Simulation summary

an Al2Zn3Mg2(110) slab (space group C2/m, monoclinic) (11.1 Å film) was studied in optB88-vdW (remark: doubtful: it includes the strain energy of another functional's geometry), where its specific surface energy equals 0.81 J m⁻².